Relaxed structures from a DFT study of the reaction SiH3(NiPr2) → SiH3* + NiPr2* (dissociative adsorption) on bare monoclinic HfO2(-111)

They can include metastable forms, forms that only their symmetry keeps from distorting, and reference structures, such as a clean host or a free molecule. Many lattices were held, and may come from another functional. Learned potentials proposed many of the starting structures, and made any amorphous part.

A slab (6 C, 17 H, 36 Hf, 1 N, 72 O and 1 Si atoms), relaxed in r2SCAN+rVV10 with the first 36 atoms held:
133
Lattice="11.8704 0 0 -4.9449 11.0328 0 0 0 27.5" pbc="T T F"
O 7.924 3.174 6
O 2.319 6.852 6
O -3.286 10.529 6
O 10.59 0.416 6.448
O 4.985 4.093 6.448
O -0.62 7.771 6.448
O 4.385 0.5 6.553
O -1.22 4.177 6.553
O 5.045 7.855 6.553
O 8.164 0.628 6.949
Hf 9.442 2.306 6.904
O 2.559 4.306 6.949
Hf 3.837 5.984 6.904
O -3.046 7.983 6.949
Hf -1.768 9.662 6.904
O 1.771 1.988 7.136
O 8.036 5.665 7.136
O 2.431 9.343 7.136
Hf 3.79 2.556 7.16
Hf -1.815 6.234 7.16
Hf 4.451 9.911 7.16
Hf 6.25 0.095 7.445
Hf 0.579 0.316 7.425
Hf 0.645 3.773 7.445
Hf 6.844 3.994 7.425
Hf 6.91 7.45 7.445
Hf 1.239 7.671 7.425
O 5.826 2.098 7.943
O 0.221 5.776 7.943
O 6.486 9.454 7.943
O -0.571 2.208 8.154
O 5.695 5.886 8.154
O 0.09 9.564 8.154
O 8.513 3.06 8.492
O 2.908 6.738 8.492
O -2.697 10.416 8.492
O 3.732 2.872 9.131
O -1.869 6.574 9.13
O 4.402 10.251 9.123
O 6.626 0.182 9.506
O 1.032 3.859 9.495
O 7.299 7.536 9.5
O 0.23 0.261 9.732
O 6.494 3.942 9.723
O 0.888 7.628 9.741
Hf 5.488 2.025 10.029
Hf -0.118 5.708 10.025
Hf 6.152 9.38 10.028
O -1.391 4.111 10.181
O 4.882 7.781 10.192
O 4.22 0.426 10.256
Hf -0.282 2.245 10.265
Hf 5.983 5.918 10.27
Hf 0.361 9.613 10.347
Hf 8.541 3.543 10.498
Hf 2.935 7.202 10.47
Hf -2.672 10.879 10.513
O 9.648 1.678 10.576
O 4.033 5.352 10.551
O -1.581 9.03 10.574
Hf 8.377 0.096 10.718
Hf 2.768 3.761 10.732
Hf -2.842 7.432 10.746
O 1.763 1.831 11.042
O 8.025 5.513 11.041
O 2.444 9.191 11.025
O 7.224 1.928 11.268
O 1.618 5.607 11.266
O -3.983 9.281 11.284
O 4.533 2.921 11.623
O -1.087 6.567 11.632
O 5.151 10.228 11.61
O -0.257 2.763 12.258
O 5.991 6.361 12.285
O 0.403 9.961 12.38
O 8.814 3.567 12.62
O 3.213 7.258 12.591
O -2.374 10.934 12.692
O 2.425 3.7 12.8
O -3.207 7.339 12.824
O 3.08 11.025 12.802
Hf 2.129 9.072 13.191
Hf 1.395 1.793 13.294
Hf 7.586 1.986 13.323
Hf 7.681 5.452 13.343
Hf 2.004 5.678 13.325
Hf -3.598 9.348 13.347
O 0.178 0.13 13.474
Hf 4.472 3.24 13.591
Hf -1.127 6.891 13.597
Hf 5.117 10.586 13.573
O 6.492 3.77 13.666
O 0.915 7.463 13.689
O 5.679 1.416 13.818
O 0.102 5.136 13.827
O 6.35 8.836 13.808
Hf -1.199 3.473 13.859
Hf 5.086 7.153 13.869
O -1.66 8.874 14.084
Hf -0.667 10.881 14.101
O 9.455 1.589 14.208
O 3.247 1.767 14.247
O 3.871 5.29 14.205
O -2.332 5.355 14.319
O 3.939 9.029 14.27
O 0.307 2.569 14.754
O 6.605 6.295 14.776
O 1.19 9.92 14.878
H -3.689 10.455 15.44
H 4.747 2.54 16.113
H -1.769 8.746 16.242
H 7.81 8.824 16.151
N -1.244 10.738 16.174
Si 1.186 9.147 16.338
C -3.588 9.801 16.322
H 5.926 1.245 16.428
H 2.422 8.313 16.375
H 2.253 2.078 16.502
H 0.08 8.169 16.485
C -2.106 9.665 16.719
C 5.048 1.759 16.825
C 3.897 0.803 17.145
H -4.197 10.321 17.069
C 2.634 1.626 17.421
H 1.26 10.074 17.489
H 5.339 2.282 17.739
H 1.835 1.018 17.849
H 4.199 0.339 18.095
H 2.854 2.427 18.135
C -2.009 9.391 18.22
H -2.585 8.487 18.441
H -0.978 9.209 18.532
H -2.418 10.197 18.835

A slab (6 C, 17 H, 36 Hf, 1 N, 72 O and 1 Si atoms), relaxed in r2SCAN+rVV10 with the first 36 atoms held:
133
Lattice="11.8704 0 0 -4.9449 11.0328 0 0 0 27.5" pbc="T T F"
O 7.924 3.174 6
O 2.319 6.852 6
O -3.286 10.529 6
O 10.59 0.416 6.448
O 4.985 4.093 6.448
O -0.62 7.771 6.448
O 4.385 0.5 6.553
O -1.22 4.177 6.553
O 5.045 7.855 6.553
O 8.164 0.628 6.949
Hf 9.442 2.306 6.904
O 2.559 4.306 6.949
Hf 3.837 5.984 6.904
O -3.046 7.983 6.949
Hf -1.768 9.662 6.904
O 1.771 1.988 7.136
O 8.036 5.665 7.136
O 2.431 9.343 7.136
Hf 3.79 2.556 7.16
Hf -1.815 6.234 7.16
Hf 4.451 9.911 7.16
Hf 6.25 0.095 7.445
Hf 0.579 0.316 7.425
Hf 0.645 3.773 7.445
Hf 6.844 3.994 7.425
Hf 6.91 7.45 7.445
Hf 1.239 7.671 7.425
O 5.826 2.098 7.943
O 0.221 5.776 7.943
O 6.486 9.454 7.943
O -0.571 2.208 8.154
O 5.695 5.886 8.154
O 0.09 9.564 8.154
O 8.513 3.06 8.492
O 2.908 6.738 8.492
O -2.697 10.416 8.492
O 3.738 2.891 9.131
O -1.864 6.585 9.127
O 4.405 10.262 9.123
O 6.633 0.186 9.503
O 1.035 3.862 9.493
O 7.299 7.539 9.499
O 0.23 0.267 9.731
O 6.493 3.943 9.725
O 0.887 7.625 9.746
Hf 5.49 2.029 10.029
Hf -0.119 5.708 10.033
Hf 6.149 9.38 10.024
O 4.214 0.432 10.205
O -1.395 4.107 10.155
O 4.876 7.783 10.176
Hf -0.282 2.254 10.266
Hf 5.984 5.925 10.272
Hf 0.365 9.616 10.328
Hf 8.542 3.549 10.496
Hf 2.936 7.198 10.478
Hf -2.67 10.896 10.501
O 9.655 1.68 10.596
O 4.042 5.351 10.567
O -1.569 9.034 10.603
Hf 8.379 0.099 10.72
Hf 2.768 3.764 10.737
Hf -2.835 7.427 10.746
O 1.76 1.846 11.037
O 8.02 5.516 11.037
O 2.445 9.193 11.02
O 7.227 1.932 11.268
O 1.627 5.591 11.27
O -3.981 9.287 11.269
O 4.521 2.897 11.637
O -1.133 6.508 11.633
O 5.152 10.215 11.617
O -0.231 2.823 12.257
O 6.014 6.414 12.281
O 0.438 10.098 12.337
O 8.827 3.578 12.615
O 3.257 7.259 12.602
O -2.36 10.978 12.655
O 8.04 0.007 12.808
O 2.435 3.705 12.823
O -3.207 7.355 12.829
Hf 2.165 9.073 13.183
Hf 1.409 1.818 13.299
Hf 7.607 2.005 13.317
Hf 7.691 5.467 13.339
Hf 2.004 5.699 13.335
O 0.856 7.494 13.329
Hf -3.604 9.377 13.304
O 0.186 0.157 13.428
Hf 4.475 3.244 13.602
O 6.489 3.785 13.635
Hf -1.128 6.924 13.608
Hf 5.13 10.608 13.578
O 5.7 1.444 13.848
Hf -1.183 3.504 13.865
O 0.13 5.185 13.919
Hf 5.099 7.164 13.88
O 6.384 8.867 13.882
O -1.672 8.938 14.016
Hf -0.609 10.868 13.982
O 9.475 1.612 14.204
O 3.896 5.289 14.195
O 3.267 1.729 14.309
O -2.327 5.356 14.311
O 3.963 9.049 14.262
O 0.314 2.573 14.756
O 6.615 6.287 14.777
O 1.121 9.845 14.789
H -3.185 10.813 15.354
H -0.35 7.752 15.841
H 1.851 7.839 15.75
H 5.908 1.532 16.144
Si 0.693 8.851 16.084
H -2.035 8.638 16.208
H -4.147 9.569 16.219
C -3.324 10.291 16.313
N -0.779 10.264 16.308
H 3.321 1.836 16.681
C -2.038 9.586 16.748
H 6.769 0.137 16.802
H 1.283 0.051 16.985
C 5.981 0.864 17.006
C 4.632 0.226 17.333
H 1.104 9.029 17.508
C 3.627 1.346 17.609
H 6.294 1.459 17.868
H 2.728 0.994 18.115
C -2.102 9.199 18.225
H 4.088 2.095 18.26
H -0.16 10.701 18.268
H -2.972 8.553 18.376
H -1.215 8.636 18.524
H -2.209 10.055 18.894

A slab (6 C, 17 H, 36 Hf, 1 N, 72 O and 1 Si atoms), relaxed in r2SCAN+rVV10 with the first 36 atoms held:
133
Lattice="11.8704 0 0 -4.9449 11.0328 0 0 0 27.5" pbc="T T F"
O 7.925 3.174 6
O 2.319 6.852 6
O -3.286 10.529 6
O 10.59 0.415 6.448
O 4.985 4.093 6.448
O -0.62 7.771 6.448
O 4.385 0.5 6.553
O -1.22 4.177 6.553
O 5.045 7.855 6.553
O 8.164 0.628 6.949
Hf 9.442 2.306 6.904
O 2.559 4.306 6.949
Hf 3.837 5.984 6.904
O -3.046 7.983 6.949
Hf -1.768 9.662 6.904
O 1.771 1.988 7.136
O 8.036 5.665 7.136
O 2.431 9.343 7.136
Hf 3.791 2.556 7.16
Hf -1.815 6.234 7.16
Hf 4.451 9.911 7.16
Hf 6.25 0.095 7.445
Hf 0.579 0.316 7.425
Hf 0.645 3.773 7.445
Hf 6.844 3.994 7.425
Hf 6.91 7.45 7.445
Hf 1.239 7.671 7.425
O 5.826 2.099 7.943
O 0.221 5.776 7.943
O 6.486 9.454 7.943
O -0.571 2.208 8.154
O 5.695 5.886 8.154
O 0.089 9.564 8.154
O 8.513 3.061 8.492
O 2.908 6.738 8.492
O -2.697 10.416 8.492
O 3.729 2.871 9.129
O -1.87 6.56 9.132
O 4.394 10.241 9.129
O 6.628 0.169 9.503
O 1.026 3.863 9.494
O 7.293 7.53 9.5
O 0.231 0.262 9.726
O 6.493 3.939 9.723
O 0.892 7.626 9.731
Hf 5.497 2.024 10.038
Hf -0.12 5.7 10.028
Hf 6.141 9.381 10.025
O -1.394 4.11 10.212
O 4.882 7.782 10.215
O 4.229 0.423 10.267
Hf -0.281 2.245 10.263
Hf 5.98 5.912 10.272
Hf 0.362 9.597 10.317
Hf 8.528 3.52 10.513
O 4.024 5.364 10.541
Hf 2.932 7.208 10.479
O -1.589 9.024 10.547
Hf -2.673 10.886 10.492
O 9.653 1.675 10.565
Hf 8.375 0.101 10.736
Hf 2.766 3.765 10.734
Hf -2.843 7.419 10.739
O 1.767 1.835 11.039
O 8.023 5.501 11.045
O 2.429 9.196 11.057
O 7.226 1.913 11.269
O 1.616 5.61 11.274
O -3.989 9.271 11.268
O 4.528 2.963 11.603
O -1.073 6.59 11.635
O 5.184 10.247 11.627
O -0.245 2.74 12.259
O 5.98 6.317 12.3
O 0.35 9.879 12.37
O 3.197 7.263 12.606
O -2.389 10.919 12.631
O 8.777 3.55 12.651
O 2.434 3.694 12.818
O -3.203 7.32 12.819
O 3.099 11.014 12.809
Hf 1.385 1.795 13.319
Hf 2.002 5.692 13.336
Hf 2.125 9.096 13.252
Hf -3.623 9.328 13.304
Hf 7.594 1.946 13.418
Hf 7.664 5.417 13.354
O 5.57 1.39 13.541
O 0.225 0.099 13.601
Hf 4.462 3.197 13.58
Hf -1.138 6.888 13.601
Hf 5.132 10.576 13.598
O 6.476 3.724 13.747
Hf -1.203 3.466 13.844
O 0.087 5.155 13.778
O 0.909 7.491 13.793
O 6.359 8.807 13.823
Hf 5.075 7.123 13.885
Hf -0.677 10.836 13.915
O 9.601 1.575 14.11
O -1.738 8.912 14.147
O 3.854 5.302 14.226
O 3.233 1.701 14.287
O -2.331 5.355 14.318
O 3.939 9.015 14.31
O 0.333 2.625 14.758
O 6.6 6.27 14.784
O 1.251 10.193 14.786
H 7.48 1.081 15.24
H 1.794 0.152 15.913
H -0.208 8.737 15.937
Si 6.213 0.354 16.003
H 5.715 1.763 16.184
N -0.532 10.751 16.323
H -2.682 8.984 16.479
H 3.827 1.647 16.636
C -0.537 9.309 16.806
C 2.052 0.542 16.902
H 1.578 1.523 16.974
C 3.569 0.686 17.086
C -1.905 8.76 17.207
H 2.1 11.016 17.166
H -1.83 7.671 17.283
H 1.499 9.052 17.579
H -3.35 10.919 17.645
C 0.466 8.969 17.917
H 0.304 7.929 18.217
H -2.226 9.126 18.185
C 3.916 0.804 18.567
H 4.987 0.963 18.715
H 0.348 9.591 18.805
H 3.388 1.663 18.991
H -1.331 10.955 19.137

A slab (6 C, 17 H, 36 Hf, 1 N, 72 O and 1 Si atoms), relaxed in r2SCAN+rVV10 with the first 36 atoms held:
133
Lattice="11.8704 0 0 -4.9449 11.0328 0 0 0 27.5" pbc="T T F"
O 7.925 3.174 6
O 2.319 6.852 6
O -3.286 10.529 6
O 10.59 0.415 6.448
O 4.985 4.093 6.448
O -0.62 7.771 6.448
O 4.385 0.5 6.553
O -1.22 4.177 6.553
O 5.045 7.855 6.553
O 8.164 0.628 6.949
Hf 9.442 2.306 6.904
O 2.559 4.306 6.949
Hf 3.837 5.984 6.904
O -3.046 7.983 6.949
Hf -1.768 9.662 6.904
O 1.771 1.988 7.136
O 8.036 5.665 7.136
O 2.431 9.343 7.136
Hf 3.791 2.556 7.16
Hf -1.815 6.234 7.16
Hf 4.451 9.911 7.16
Hf 6.25 0.095 7.445
Hf 0.579 0.316 7.425
Hf 0.645 3.773 7.445
Hf 6.844 3.994 7.425
Hf 6.91 7.45 7.445
Hf 1.239 7.671 7.425
O 5.826 2.099 7.943
O 0.221 5.776 7.943
O 6.486 9.454 7.943
O -0.571 2.208 8.154
O 5.695 5.886 8.154
O 0.089 9.564 8.154
O 8.513 3.061 8.492
O 2.908 6.738 8.492
O -2.697 10.416 8.492
O 3.73 2.874 9.128
O -1.872 6.56 9.131
O 4.396 10.243 9.13
O 6.63 0.175 9.504
O 1.026 3.86 9.494
O 7.295 7.531 9.5
O 0.231 0.261 9.729
O 6.495 3.94 9.724
O 0.89 7.625 9.731
Hf 5.491 2.028 10.04
Hf -0.122 5.701 10.026
Hf 6.146 9.381 10.029
O -1.393 4.108 10.209
O 4.883 7.784 10.212
O 4.225 0.427 10.255
Hf -0.282 2.243 10.263
Hf 5.98 5.914 10.272
Hf 0.365 9.6 10.31
Hf 8.532 3.523 10.508
O 4.026 5.364 10.543
Hf 2.933 7.209 10.477
O -1.585 9.022 10.55
Hf -2.671 10.882 10.499
O 9.65 1.672 10.564
Hf 8.375 0.095 10.737
Hf 2.768 3.765 10.732
Hf -2.842 7.423 10.742
O 1.763 1.834 11.042
O 8.024 5.502 11.05
O 2.431 9.195 11.045
O 7.23 1.916 11.275
O 1.614 5.608 11.268
O -3.987 9.27 11.278
O 4.523 2.962 11.606
O -1.079 6.582 11.634
O 5.182 10.247 11.632
O -0.26 2.726 12.264
O 5.985 6.334 12.294
O 0.364 9.924 12.35
O 8.791 3.545 12.644
O 3.199 7.259 12.603
O -2.375 10.91 12.636
O 2.425 3.696 12.814
O -3.196 7.328 12.824
O 3.089 11.014 12.817
Hf 2.113 9.085 13.248
Hf 1.383 1.783 13.308
Hf 1.993 5.688 13.326
Hf -3.599 9.333 13.325
Hf 7.597 1.957 13.388
Hf 7.667 5.423 13.351
O 5.588 1.417 13.544
O 0.228 0.095 13.618
Hf 4.443 3.224 13.593
Hf -1.142 6.889 13.603
Hf 5.133 10.571 13.603
O 6.482 3.736 13.713
O 0.897 7.474 13.737
O 0.084 5.146 13.796
O 6.363 8.811 13.83
Hf -1.2 3.46 13.856
Hf 5.078 7.134 13.877
Hf -0.604 10.887 13.927
O 9.56 1.574 14.152
O 3.849 5.303 14.22
O -1.722 8.904 14.184
O 3.222 1.707 14.263
O -2.337 5.35 14.32
O 3.934 9.019 14.301
O 0.334 2.609 14.76
O 6.592 6.266 14.782
O 1.155 10.065 14.787
H 7.32 0.986 15.308
H 5.479 2.483 15.605
H -2.878 10.615 16
Si 6.484 0.006 16.234
H -0.716 9.22 16.178
H 4.176 3.535 16.286
N 4.634 0.206 16.366
C 4.873 2.711 16.487
H 3.084 1.566 16.657
H 2.313 9.916 16.841
C -0.977 9.995 16.903
C -2.501 10.117 16.903
C 4.119 1.472 16.996
H -2.947 9.12 16.954
H 5.599 3.083 17.212
H 6.756 0.998 17.356
H -2.873 10.694 17.753
H 0.617 9.429 18.283
C -0.474 9.467 18.253
H -0.839 8.443 18.377
C 4.117 1.525 18.525
H 3.853 2.543 18.83
H 5.105 1.296 18.931
H 3.382 0.859 18.972
H -0.822 10.046 19.107

A slab (6 C, 17 H, 36 Hf, 1 N, 72 O and 1 Si atoms), relaxed in r2SCAN+rVV10 with the first 36 atoms held:
133
Lattice="11.8704 0 0 -4.9449 11.0328 0 0 0 27.5" pbc="T T F"
O 7.925 3.174 6
O 2.319 6.852 6
O -3.286 10.529 6
O 10.59 0.415 6.448
O 4.985 4.093 6.448
O -0.62 7.771 6.448
O 4.385 0.5 6.553
O -1.22 4.177 6.553
O 5.045 7.855 6.553
O 8.164 0.628 6.949
Hf 9.442 2.306 6.904
O 2.559 4.306 6.949
Hf 3.837 5.984 6.904
O -3.046 7.983 6.949
Hf -1.768 9.662 6.904
O 1.771 1.988 7.136
O 8.036 5.665 7.136
O 2.431 9.343 7.136
Hf 3.791 2.556 7.16
Hf -1.815 6.234 7.16
Hf 4.451 9.911 7.16
Hf 6.25 0.095 7.445
Hf 0.579 0.316 7.425
Hf 0.645 3.773 7.445
Hf 6.844 3.994 7.425
Hf 6.91 7.45 7.445
Hf 1.239 7.671 7.425
O 5.826 2.099 7.943
O 0.221 5.776 7.943
O 6.486 9.454 7.943
O -0.571 2.208 8.154
O 5.695 5.886 8.154
O 0.089 9.564 8.154
O 8.513 3.061 8.492
O 2.908 6.738 8.492
O -2.697 10.416 8.492
O 3.728 2.871 9.128
O -1.87 6.559 9.133
O 4.393 10.241 9.129
O 6.628 0.166 9.503
O 1.027 3.864 9.493
O 7.293 7.529 9.5
O 0.232 0.262 9.726
O 6.493 3.941 9.721
O 0.892 7.626 9.732
Hf 5.498 2.024 10.038
Hf -0.12 5.699 10.028
Hf 6.141 9.381 10.025
O -1.393 4.11 10.215
O 4.882 7.783 10.217
O 4.229 0.424 10.27
Hf -0.279 2.245 10.263
Hf 5.98 5.912 10.272
Hf 0.362 9.597 10.318
Hf 8.528 3.519 10.513
O 4.022 5.367 10.538
Hf 2.931 7.208 10.478
O -1.59 9.024 10.548
Hf -2.673 10.886 10.491
O 9.656 1.674 10.566
Hf 8.376 0.104 10.735
Hf 2.768 3.767 10.734
Hf -2.843 7.418 10.741
O 1.767 1.835 11.039
O 8.023 5.5 11.048
O 2.426 9.197 11.061
O 7.232 1.915 11.259
O 1.616 5.608 11.276
O -3.989 9.271 11.268
O 4.53 2.975 11.595
O -1.071 6.59 11.636
O 5.183 10.246 11.626
O -0.242 2.741 12.259
O 5.978 6.313 12.301
O 0.343 9.871 12.374
O 3.194 7.265 12.605
O -2.387 10.923 12.631
O 8.774 3.547 12.654
O 2.439 3.69 12.822
O -3.204 7.319 12.821
O 3.1 11.013 12.807
Hf 2.127 9.096 13.248
Hf 1.389 1.792 13.315
Hf 2.004 5.691 13.339
Hf -3.625 9.33 13.303
Hf 7.589 1.941 13.422
Hf 7.664 5.413 13.356
O 5.564 1.383 13.481
O 0.226 0.1 13.593
Hf 4.467 3.182 13.577
Hf -1.136 6.887 13.602
Hf 5.132 10.576 13.597
Hf -1.202 3.461 13.844
O 6.474 3.718 13.762
O 0.089 5.155 13.783
O 0.913 7.493 13.8
O 6.359 8.809 13.831
Hf 5.075 7.12 13.887
Hf -0.682 10.833 13.918
O 9.604 1.571 14.108
O -1.734 8.916 14.138
O 3.853 5.308 14.23
O 3.238 1.692 14.304
O -2.33 5.353 14.316
O 3.936 9.015 14.312
O 0.338 2.622 14.756
O 6.601 6.27 14.785
O 1.248 10.213 14.785
H 7.454 1.116 15.252
H 0.011 8.657 15.924
Si 6.167 0.337 16.022
H 5.594 1.707 16.028
H 1.855 1.198 16.25
H -2.486 8.557 16.336
H -3.174 10.458 16.317
N -0.519 10.634 16.387
C -0.419 9.163 16.79
C 2.043 0.325 16.875
H 3.806 2.427 16.992
C -1.741 8.463 17.122
H 7.013 0.067 17.201
H -1.533 7.395 17.248
C 3.501 0.291 17.355
H 1.364 0.387 17.732
H 1.579 9.114 17.692
C 3.884 1.699 17.802
C 0.539 8.936 17.964
H -2.178 8.809 18.062
H 4.89 1.752 18.225
H 0.459 7.9 18.305
H -1.413 10.721 18.269
H 3.175 1.999 18.581
H 0.298 9.581 18.815

A slab (6 C, 17 H, 36 Hf, 1 N, 72 O and 1 Si atoms), relaxed in r2SCAN+rVV10 with the first 36 atoms held:
133
Lattice="11.8704 0 0 -4.9449 11.0328 0 0 0 27.5" pbc="T T F"
O 7.924 3.174 6
O 2.319 6.852 6
O -3.286 10.529 6
O 10.59 0.416 6.448
O 4.985 4.093 6.448
O -0.62 7.771 6.448
O 4.385 0.5 6.553
O -1.22 4.177 6.553
O 5.045 7.855 6.553
O 8.164 0.628 6.949
Hf 9.442 2.306 6.904
O 2.559 4.306 6.949
Hf 3.837 5.984 6.904
O -3.046 7.983 6.949
Hf -1.768 9.662 6.904
O 1.771 1.988 7.136
O 8.036 5.665 7.136
O 2.431 9.343 7.136
Hf 3.79 2.556 7.16
Hf -1.815 6.234 7.16
Hf 4.451 9.911 7.16
Hf 6.25 0.095 7.445
Hf 0.579 0.316 7.425
Hf 0.645 3.773 7.445
Hf 6.844 3.994 7.425
Hf 6.91 7.45 7.445
Hf 1.239 7.671 7.425
O 5.826 2.098 7.943
O 0.221 5.776 7.943
O 6.486 9.454 7.943
O -0.571 2.208 8.154
O 5.695 5.886 8.154
O 0.09 9.564 8.154
O 8.513 3.06 8.492
O 2.908 6.738 8.492
O -2.697 10.416 8.492
O 3.738 2.891 9.131
O -1.864 6.585 9.126
O 4.404 10.262 9.123
O 6.632 0.186 9.503
O 1.035 3.862 9.493
O 7.299 7.539 9.499
O 0.231 0.268 9.73
O 6.493 3.943 9.725
O 0.888 7.625 9.746
Hf 5.489 2.029 10.029
Hf -0.119 5.708 10.033
Hf 6.148 9.38 10.024
O 4.214 0.433 10.205
O -1.394 4.107 10.154
O 4.876 7.783 10.176
Hf -0.282 2.254 10.266
Hf 5.984 5.925 10.272
Hf 0.365 9.616 10.328
Hf 8.542 3.549 10.496
Hf 2.935 7.197 10.478
Hf -2.67 10.897 10.499
O 9.655 1.68 10.596
O 4.042 5.351 10.567
O -1.569 9.034 10.603
Hf 8.379 0.099 10.72
Hf 2.768 3.764 10.737
Hf -2.835 7.427 10.745
O 1.76 1.847 11.037
O 8.02 5.516 11.035
O 2.445 9.193 11.021
O 7.227 1.932 11.268
O 1.628 5.59 11.269
O -3.981 9.288 11.268
O 4.52 2.896 11.638
O -1.135 6.506 11.631
O 5.151 10.216 11.617
O -0.232 2.824 12.258
O 6.012 6.41 12.282
O 0.439 10.101 12.336
O 8.825 3.578 12.614
O 3.258 7.259 12.602
O -2.362 10.98 12.655
O 8.039 0.007 12.809
O 2.435 3.704 12.824
O -3.209 7.354 12.828
Hf 2.165 9.073 13.183
Hf 1.408 1.818 13.299
Hf 7.606 2.005 13.318
Hf 7.691 5.466 13.339
Hf 2.004 5.699 13.335
O 0.854 7.494 13.317
Hf -3.606 9.377 13.301
O 0.185 0.157 13.43
Hf 4.475 3.243 13.604
O 6.488 3.784 13.637
Hf -1.128 6.922 13.606
Hf 5.129 10.608 13.577
O 5.7 1.442 13.85
Hf -1.183 3.503 13.866
O 0.131 5.186 13.92
Hf 5.098 7.163 13.88
O 6.381 8.865 13.873
O -1.67 8.937 14.001
Hf -0.612 10.866 13.98
O 9.474 1.612 14.204
O 3.897 5.286 14.196
O 3.267 1.727 14.312
O -2.327 5.355 14.31
O 3.961 9.049 14.263
O 0.314 2.573 14.757
O 6.616 6.287 14.777
O 1.116 9.841 14.791
H -3.199 10.81 15.37
H 1.843 7.825 15.729
H -0.354 7.725 15.82
Si 0.68 8.832 16.071
H 5.846 1.511 16.156
H -2.048 8.595 16.17
H -4.158 9.509 16.157
C -3.348 10.238 16.298
N -0.802 10.227 16.302
H 3.257 1.78 16.707
C -2.059 9.532 16.725
H 6.73 0.13 16.811
C 5.93 0.843 17.016
H -3.712 10.99 17.001
C 4.592 0.181 17.34
H 1.091 9 17.497
C 3.569 1.281 17.628
H 6.233 1.443 17.879
H 2.676 0.907 18.129
C -2.124 9.117 18.194
H 4.018 2.028 18.29
H -2.99 8.463 18.332
H -0.19 10.648 18.269
H -1.235 8.551 18.483
H -2.234 9.959 18.881

A slab (6 C, 17 H, 36 Hf, 1 N, 72 O and 1 Si atoms), relaxed in r2SCAN+rVV10 with the first 36 atoms held:
133
Lattice="11.8704 0 0 -4.9449 11.0328 0 0 0 27.5" pbc="T T F"
O 7.925 3.174 6
O 2.319 6.852 6
O -3.286 10.529 6
O 10.59 0.415 6.448
O 4.985 4.093 6.448
O -0.62 7.771 6.448
O 4.385 0.5 6.553
O -1.22 4.177 6.553
O 5.045 7.855 6.553
O 8.164 0.628 6.949
Hf 9.442 2.306 6.904
O 2.559 4.306 6.949
Hf 3.837 5.984 6.904
O -3.046 7.983 6.949
Hf -1.768 9.662 6.904
O 1.771 1.988 7.136
O 8.036 5.665 7.136
O 2.431 9.343 7.136
Hf 3.791 2.556 7.16
Hf -1.815 6.234 7.16
Hf 4.451 9.911 7.16
Hf 6.25 0.095 7.445
Hf 0.579 0.316 7.425
Hf 0.645 3.773 7.445
Hf 6.844 3.994 7.425
Hf 6.91 7.45 7.445
Hf 1.239 7.671 7.425
O 5.826 2.099 7.943
O 0.221 5.776 7.943
O 6.486 9.454 7.943
O -0.571 2.208 8.154
O 5.695 5.886 8.154
O 0.089 9.564 8.154
O 8.513 3.061 8.492
O 2.908 6.738 8.492
O -2.697 10.416 8.492
O 3.744 2.903 9.129
O -1.878 6.589 9.137
O 4.399 10.241 9.133
O 6.636 0.174 9.497
O 1.028 3.863 9.499
O 7.306 7.536 9.509
O 0.222 0.254 9.734
O 6.501 3.951 9.736
O 0.897 7.633 9.725
Hf 5.487 2.03 10.026
Hf 6.164 9.363 10.032
Hf -0.156 5.727 10.073
O 4.215 0.437 10.197
O -1.403 4.098 10.167
O 4.872 7.787 10.183
Hf -0.283 2.253 10.256
Hf 5.998 5.939 10.274
Hf 0.36 9.599 10.271
Hf 8.538 3.54 10.497
Hf 2.939 7.194 10.472
Hf -2.685 10.894 10.477
O 9.64 1.668 10.569
O 4.048 5.356 10.58
O -1.567 9.052 10.588
Hf 8.383 0.09 10.726
Hf 2.758 3.767 10.73
Hf -2.768 7.404 10.833
O 1.756 1.852 11.013
O 8.022 5.524 11.085
O 2.42 9.186 11.053
O 7.209 1.906 11.274
O 1.631 5.612 11.269
O -3.98 9.265 11.303
O 4.508 2.882 11.64
O 5.161 10.218 11.645
O -1.101 6.537 11.659
O -0.256 2.755 12.25
O 6.017 6.454 12.28
O 0.413 10.078 12.309
O 8.808 3.53 12.586
O 3.228 7.284 12.611
O -2.391 10.985 12.575
O 2.42 3.702 12.82
O 3.075 11.03 12.827
O -3.129 7.384 12.972
Hf 2.137 9.07 13.196
Hf 1.382 1.826 13.305
Hf 7.598 1.998 13.325
Hf 7.695 5.458 13.336
Hf 1.976 5.706 13.322
Hf -3.62 9.392 13.341
O 0.2 0.14 13.563
Hf 4.461 3.253 13.598
O 6.476 3.791 13.607
O 0.88 7.518 13.577
Hf 5.118 10.597 13.607
Hf -1.217 3.482 13.844
O 0.097 5.149 13.828
Hf -0.663 10.896 13.771
O 5.682 1.469 13.871
Hf 5.095 7.152 13.882
O 6.346 8.864 13.913
Hf -1.117 6.896 14.015
O 9.494 1.598 14.186
O 3.885 5.289 14.178
O 3.251 1.703 14.288
O 9.477 5.214 14.315
O 3.885 9.057 14.332
O -1.767 9.209 14.274
O 0.314 2.6 14.751
O 6.592 6.267 14.781
O 1.041 9.996 14.846
H 7.6 0.726 15.835
H 1.92 6.012 15.803
H -2.79 7.544 15.758
N -0.829 6.915 16.037
H 1.687 7.75 16.169
Si 1.578 10.784 16.18
H 0.335 4.342 16.403
C 1.587 6.738 16.563
C -2.109 7.349 16.613
H 5.383 0.51 16.759
H -1.485 9.417 16.762
H 8.899 5.376 16.898
C 0.156 6.43 16.997
H 2.119 9.845 17.189
C 0.064 4.924 17.288
H 2.284 6.603 17.396
C -1.985 8.669 17.379
C 9.017 6.308 17.452
H -0.935 4.624 17.603
H 8.019 6.682 17.696
H -2.969 9.05 17.669
H 0.001 6.967 17.946
H 0.763 4.649 18.086
H -1.406 8.532 18.297
H -2.329 6.109 18.391
